DFT results

## Ga-Zn-O in the amorphous phase (Ga:Zn at. ratio 2:1), O atom (neighbours Ga at 1.82 Å (which has 4 O), Ga at 1.85 Å (4 O), Zn at 2.07 Å (5 O); 2.41 Å from the defect) at an O vacancy with one H 2.2 Å away (charge -1; as H on metal; the missing O was bonded to 2 Ga and 1 Zn; the metals nearest to the vacant site are Ga at 1.2 Å, Zn at 1.9 Å, Ga at 2.4 Å, Ga at 2.7 Å and Zn at 3.1 Å)
LAK on r2SCAN geometries results
remark: such values missed their lab check; a learned potential made the glass; metals trap two of the electrons
¹⁷O quadrupolar coupling constant C_Q: 5.04 MHz
electric field gradient asymmetry parameter: 0.35

## the aqueous conversion of [Fe(C4H5O6)(H2O)4]⁺ (octahedral, quintet, ligand bound by 1 alcohol OH and 1 carboxyl O, protonated at alcohol O, carboxyl O and coordinated alcohol O) to [Fe(C4H5O6)(H2O)5]⁺ (octahedral, quintet, ligand bound by 1 carboxyl O, protonated at alcohol O ×2 and carboxyl O), balanced by liquid water; ligand, in any protonation state: L-tartrate
LC-ωPBE-D3(BJ)/SMD//B3LYP-D4 with no outer waters results
remark: not checked against measurements
ΔG°(25 °C): 8.6 kJ mol⁻¹

## tellurobismuthite (Bi$_{2}$Te$_{3}$), sulfur at the tellurium position (S$_{\mathrm{Te}}$), site 6c, coordination 3 Bi + 2 Te, d$_{mean}$ = 3.36 Å
HSE06 hybrid DFT results
remark: this method missed its lab check
stable dopant charge state q (the only one): 0.00 e

## RuOF$_{4}$ on Zn-precovered Ru(0001) (15.7 Zn/nm²), surface cell area 1.02 nm²
rev-vdW-DF2 results
remark: this method missed its lab check on clean surfaces; an adsorbed state may be short-lived
energy of adsorption (negative = exothermic): -2.80 eV

## Zn$_{3}$MgSe$_{4}$ (space group P$\bar{4}$3m, No. 215), potassium at the magnesium position (K$_{\mathrm{Mg}}$), atomically ordered alloy
r2SCAN with HSE06 band edges results
remark: this method missed its lab check
highest stable charge state: 1 e
lowest charge state that is stable: -1 e

## bare (111)-oriented copper surface, O atom (bonded to C and Si; one of 3 alike) of intact adsorbed Si(OEt)4, adsorption density 0.67 nm⁻²
r2SCAN ΔSCF on r2SCAN+rVV10 geometries results
remark: not checked against measurements
core-level O 1s binding-energy shift (relative to O bonded to C and Si in gaseous Si(OEt)4, after adding the adsorbate-free surface's work function): -0.01 eV
initial-state part of the O 1s shift (relative to O bonded to C and Si in gaseous Si(OEt)4, after adding the adsorbate-free surface's work function): 2.11 eV
final-state (screening) part of the O 1s shift (relative to O bonded to C and Si in gaseous Si(OEt)4, after adding the adsorbate-free surface's work function): -2.12 eV

## Ga-Zn-O in the amorphous phase (Ga:Zn at. ratio 1:1), O atom (neighbours Ga at 1.83 Å (which has 4 O), Zn at 1.88 Å (3 O), Zn at 1.95 Å (4 O)), defect-free, melt-quenched sample 3, broadened by 1 eV, energy scale aligned to the experimental peak of ZnO
LAK with a full core hole on r2SCAN geometries results
remark: not checked against measurements; a learned potential made the glass
O K-edge absorption intensity at the top of peak 1 of 3 (as a cross section): 0.92 Mb
O K-edge XAS intensity at the top of peak 2 of 3 (as a cross section): 0.94 Mb
O K-edge XAS peak height (absolute cross section, 3rd of 3 peaks): 0.44 Mb

## a-InGaZnO$_{4}$ (cooling rate 270 K/ps), O atom (bonded to 1 Ga and 2 Zn; to 2 Ga and 2 Zn without the defect; 3.58 Å from the defect) at interstitial H (charge +1; as a hydroxyl; nearest metals Ga at 2.4 Å, Zn at 2.5 Å, Ga at 3.2 Å, Ga at 3.3 Å and In at 3.4 Å)
HSE06 on r2SCAN geometries results
remark: such values missed their lab check; a learned potential made the glass
¹⁷O quadrupolar coupling constant C_Q: -4.71 MHz

## reaction AlH(CH3)2* → AlH(CH3)* + CH3* on Al-terminated RuAl(100) precovered with 1.9 chd per nm², 1.61 nm² cell, chd: 1,3-cyclohexadiene
r2SCAN+rVV10//rev-vdW-DF2 results
remark: this method puts whole depositions too far uphill
ΔE$_{r}$ (each adsorbed species calculated separately): 0.67 eV

## (110)-oriented silicon passivated with one hydrogen atom on each topmost atom, ordered monolayer of the alkene C20H40 (Si-H* + R-CH=CH2 → Si-CH2CH2R*, R = octadecyl)
r2SCAN+rVV10 on rev-vdW-DF2 geometries results
remark: this kind of calculation missed its lab check
surface density that minimises the energy per molecule, of the two values 3.19 and 4.79: 4.79 molecules/nm²

## amorphous 3:1:1 indium-gallium-zinc oxide, O atom (bonded to 3 In and 1 Zn; 2.63 Å from the defect) at an O vacancy holding two H (charge +2; as one H on metal and a hydroxyl; the missing O was bonded to 4 In; nearest metals In at 2.1 Å, In at 2.5 Å, In at 2.6 Å, In at 3.1 Å and In at 3.7 Å)
HSE06 on r2SCAN geometries results
remark: such values missed their lab check; a learned potential made the glass
¹⁷O quadrupolar coupling constant C_Q: 2.47 MHz

## β-Si$_{3}$N$_{4}$(0001) termination carrying 6.0 NH$_{2}$ + 6.0 NH per nm², C atom (in a molecule with no bond to the surface; bonded to 3 H and O; one of 3 alike) of intact adsorbed Si(nPr)(OMe)3, adsorption density 0.67 nm⁻²
PBEsol ΔSCF on r2SCAN+rVV10 geometries results
remark: its lab check passed, but had no case like this
C 1s binding energy (referenced to the vacuum level of the adsorbate-free surface, calibrated to one measured line): 291.30 eV

## amorphous Si$_{2}$N$_{2}$O surface with 1.7 NH$_{2}$/nm², 3.4 OH/nm² and 3.4 NH/nm², etch step (*NH)2(*O)Si(OH) + HF(g) → (*NH)2SiF(OH) + *OH (HF breaking the Si-O back bond), fourfold-coordinated Si, initially 1.62/1.66 Å from its O neighbors and 1.70/1.73 Å from its N neighbors, 1.66 Å bond dissociates, 1.18 nm² simulation cell
r2SCAN+rVV10 results
remark: this method missed its lab check on barriers; a higher saddle may lie on the way; its edge-sharing tetrahedra may be unusually reactive; one patch of a glass that a learned potential made; one site of one small amorphous model; the product has a lower form; the surface is metastable, as it has a lower form
backward activation energy E$_{a}$,b: 1.42 eV

## monoclinic HfO$_{2}$ (space group P2$_{1}$/c, No. 14), strontium–vacancy defect pair (Sr$_{\mathrm{Hf}}$–V$_{\mathrm{O}}$), O site in a shell of 3 Hf, mean radius 2.08 Å, charge states -1 and -2 with net moments of 1 μB and 0 μB respectively
HSE06 hybrid DFT results
remark: such barriers missed their lab check, and real ones can be far lower
electron capture barrier E$_{b}$ (classical, CCD, initial charge state q = -1): 0.01 eV
electron capture barrier from Marcus theory (initial charge state -1): 0.01 eV

## bare (0001)-oriented cobalt surface, surface Co atom (bonded to 9 Co, and to O of the adsorbate; 0.1 Å above the adsorbate-free surface's top heavy atom; one of 3 alike) beside intact adsorbed CF3COOH, adsorption density 1.19 nm⁻²
RPBE ΔSCF on r2SCAN+rVV10 geometries results
remark: its lab check passed, but had no case like this; about the mean of a spin-split line
Co 2p3/2 binding energy shift relative to the substrate peak: -0.21 eV

## reaction Si$_{2}$H$_{6}$* + Cl* → SiH$_{3}$SiH$_{2}$* + HCl* on Si-terminated NbSi$_{2}$(10$\bar{1}$2) precovered with 9.1 Cl per nm², surface cell area 1.53 nm²
harmonic transition-state theory on r2SCAN+rVV10//rev-vdW-DF2 results
remark: the same calculation in rev-vdW-DF2 missed its lab check on clean surfaces' barriers; the surface itself rearranges; the layer rearranges into a lower form than its reference; an adsorbed state may be short-lived; it may split as it lands; the layer rearranges into a higher form than its reference, and a lower one may exist; the layer has a lower arrangement that the search missed; the barrier may be too high, as the path starts above the reactants' lowest state; the search may have missed a lower arrangement of the layer; may include a further rebuilding of the surface
log10 of the forward reaction rate per site in s⁻¹ at unit coverages and 200 °C: -13.5
log10 of the forward reaction rate per site in s⁻¹ at unit coverages and 300 °C: -9.1
log10 of the forward reaction rate per site in s⁻¹ at unit coverages and 400 °C: -6.0

## AlN, beryllium–silicon defect pair (Be$_{\mathrm{Al}}$–Si$_{\mathrm{Al}}$), charge +1, spin 1/2, about Cs symmetry, nucleus: Al with 4 N at 1.89 to 1.90 Å, 2.84 Å from the atom with the most spin
PBEsol on HSE06 geometries results
²⁷Al nuclear quadrupole coupling constant (NQCC): 1.44 MHz
local spin population from Voronoi analysis: -0.002 electrons

## AlV$_{2}$C (space group P6$_{3}$/mmc, No. 194), Sb$_{\mathrm{i}}$ migration
PBEsol on r2SCAN geometries results
remark: not checked against measurements
E$_{m}$ in the (001) plane: 1.55 eV
upper limit on the migration energy for diffusion in all three dimensions: 7.60 eV
solution energy at the highest saddle point, relative to bulk Sb: 5.72 eV
energy of the true interstitial relative to the lowest-energy configuration, in which it occupies a host site: 1.52 eV
migration barrier for purely interstitial diffusion, without occupying a host lattice site: 5.50 eV

## monoclinic ZrO$_{2}$, carbon at the oxygen position (C$_{\mathrm{O}}$), O site in a shell of 3 Zr, mean radius 2.09 Å, charge states +3 and +2 with net moments of 1 μB and 2 μB respectively
HSE06 hybrid DFT results
remark: it has rearranged away from the named sites; one charge is never the lowest (negative U); the spin is unsure; one vibration describes it poorly; from an extrapolated curve; such values missed their lab check
S (q = +2, from the q = +3 geometry): 100

## bare NiSi(010), in the setting Pnma, whose b is the shortest axis, surface Ni atom (bonded to 6 Si, and to Ti of the adsorbate; 1.5 Å below the adsorbate-free surface's top heavy atom; one of 2 alike) beside intact adsorbed TiI4, coverage 0.89 per nm²
r2SCAN ΔSCF on r2SCAN+rVV10 geometries results
remark: its lab check passed, but had no case like this; the thin slab distorts; the surface is metastable, as it has a lower form; partly dissociated, with a bond stretched by over 18%; at best metastable, as a reacted form is lower
Ni 2p3/2 binding energy shift relative to the substrate peak: -0.43 eV
Ni 2p3/2 BE shift from the substrate line (initial-state part only): -0.38 eV
Ni 2p3/2 XPS shift due to final-state effects, measured from the substrate's own peak: -0.05 eV

## reaction 5 Ti(N(CH3)2)4(g) + 3/2 Si3H8(g) → Ti5Si3(s) + 20 CH3NCH2(g) + 13 H2(g) + 3/2 SiH4(g)
RPBE//rev-vdW-DF2 results
remark: this method missed its lab check, putting depositions too far uphill
ΔE$_{rxn}$ (electronic): 21.39 eV
Δ$_{r}$G at 200 °C, p$_{i}$ = 1 bar for every gas: -0.29 eV
Δ$_{r}$G at 300 °C, p$_{i}$ = 1 bar for every gas: -4.07 eV
Δ$_{r}$G at 400 °C, p$_{i}$ = 1 bar for every gas: -7.88 eV

## corundum (Al$_{2}$O$_{3}$), lanthanum–copper defect pair (La$_{\mathrm{Al}}$–Cu$_{\mathrm{i}}$), defect charge 0, electron spin 1/2, point symmetry ~C1
HSE06 hybrid DFT results
remark: this charge is never the stable one
spin population summed over all Al atoms: 0.23 electrons
spin population summed over all Cu atoms: 0.28 electrons
spin population summed over all La atoms: 0.08 electrons
spin population summed over all O atoms: 0.41 electrons

## gas-phase protolytic release of cyclopentadiene from CpRh(butadiene) by HCl, leaving Rh(CH$_{2}$CHCHCH$_{2}$)Cl
PBE0-D3(BJ)//ωB97X-D3(BJ) results
remark: the same calculation in ωB97M-V missed its lab check on activation energies; the saddle lies below the separated products; part of the path wasn't followed, so the barrier may be higher
enthalpic barrier at 298 K from infinitely separated reactants along the singlet reaction path: 88.2 kJ mol⁻¹

## the gas-phase dissociative ionization e⁻ + Co(CO)2(NO)(thf) → Co(CO)2(NO)⁺ + THF + 2 e⁻, thf: tetrahydrofuran
ωB97M-V//ωB97X-D3(BJ) results
remark: not checked against measurements; spin-contaminated
thermodynamic energy threshold E$_{thr}$ at 0 K: 8.02 eV

## amorphous In-Ga-Zn oxide (In:Ga:Zn = 1:4:1), In atom (bonded to 6 O; 3.50 Å from the defect) at an O vacancy (charge +2; the missing O was bonded to 1 In and 2 Ga; nearest metals Ga at 2.1 Å, In at 2.1 Å, Ga at 2.6 Å, Ga at 3.0 Å and In at 3.5 Å)
r2SCAN meta-GGA results
remark: such values missed their lab check, which had only other elements; a learned potential made the glass
¹¹⁵In NQCC (C_Q): 174 MHz
electric field gradient asymmetry parameter: 0.38

## β-Ga2O3 (space group C2/m), Re on Ga's site, on the Ga site with 6 O neighbours at a mean 2.00 Å, net spin 1 μB at charge +3 and 2 μB at charge +2
HISS results
remark: such values missed their lab check
E(q = +3, R$_{eq}$ of q = +2) − E(q = +3, R$_{eq}$ of q = +3): 1.09 eV
S (q = +3, from the q = +2 geometry): 26
ħω_eff, charge state q = +3, along the +3/+2 configuration coordinate: 36 meV
E(q = +2, R$_{eq}$ of q = +3) − E(q = +2, R$_{eq}$ of q = +2): 1.14 eV
S (q = +2, from the q = +3 geometry): 27
ħω_eff, charge state q = +2, along the +3/+2 configuration coordinate: 36 meV

## In-Ga-O in the amorphous phase (In:Ga at. ratio 1:1), O atom (neighbours Ga at 1.85 Å (which has 4 O), Ga at 1.88 Å (5 O), In at 2.21 Å (5 O); 3.9 Å from the defect) at an O vacancy (charge +2; the missing O was bonded to 2 In and 1 Ga; nearest metals In at 2.1 Å, In at 2.7 Å, Ga at 3.0 Å, Ga at 3.0 Å and Ga at 3.2 Å)
r2SCAN with a full core hole results
remark: such values missed their lab check; a learned potential made the glass; includes a lasting rearrangement of the glass
O K-edge NEXAFS onset shift referenced to the same atom without the defect: 0.12 eV
shift of the intensity-weighted mean energy of the O K-edge absorption vs. the same atom with the defect absent: 0.28 eV

## Si dangling bond (backed by two Si and one O) with added O near the interface of HfSiO4 on Si(001), 0.6 Å deep in Si, interface 2, bottom Si(001)/HfSiO$_{4}$ interface
r2SCAN meta-GGA results
remark: one site in one model; the site was built around H, so may be tight; a lower structure may be missing; the passivant also bonds to other atoms; includes a wider rearrangement of the stack; not checked against measurements
energy change on passivation, with atoms exchanged with O$_{2}$ molecules and the Fermi level at the centre of the silicon band gap (negative if energy is released): -5.06 eV
passivation energy ΔE$_{pass}$ with H$_{2}$O as precursor and H$_{2}$ as by-product (negative = exothermic), E$_{F}$ at midgap of Si: -2.57 eV

## rutile GeO$_{2}$ (space group P4$_{2}$/mnm, No. 136), copper at the germanium position (Cu$_{\mathrm{Ge}}$), M$_{tot}$ = 2 μ_B at q = -1, M$_{tot}$ = 1 μ_B at q = -2
HSE06 hybrid DFT results
remark: such values missed their lab check
emission bandwidth at 0 K for hole capture by a center of charge -2: 0.58 eV

## Si$_{22}$C$_{22}$O$_{33}$H$_{66}$ model of organosilicate glass (SiCOH) with a methyl-to-silicon ratio of 1, reaction Si-O + CH3OH → Si-OCH3 + H-O of one molecule with one Si-O bond, single typical site: bond length 1.63 Å, Si under attack with 3 O and 1 C neighbors, departing O with 2 Si neighbors and a bond angle of 130°
rev-vdW-DF2 on r2SCAN+rVV10 geometries results
remark: the same calculation in r2SCAN+rVV10 missed its lab check on reaction energies; the glass is a bond-switching model
energy change on reaction, starting from the free gas and the gas-free glass (negative when favoured): 0.16 eV

## AlMe2(OiPr) adsorbed on hydroxylated wurtzite ZnO(0001), with 5.6 bridging OH per nm², undissociated, 0.92 molecules/nm²
r2SCAN+rVV10 results
remark: the slab has an unscreened polarization field; a bond of the surface opens
Q$_{Bader}$(adsorbate), net: 0.14 e
adsorption-induced vacuum level shift: 0.67 eV

## α-AlF$_{3}$(01$\bar{1}$2) at its sixfold-coordinated site, top Al atom (originally bonded to 6 F) carrying 1 SCH3 (the surface has 1 F fewer), 1.92 nm² surface cell
r2SCAN+rVV10 results
atoms-in-molecules (AIM) Bader charge of Al: 2.61 e
net Bader charge of all ligands: -0.70 e
outward displacement of the Al atom: -0.12 Å
shortest aluminum–surface bond length: 1.82 Å
N$_{b}$(Al–surface), remaining: 5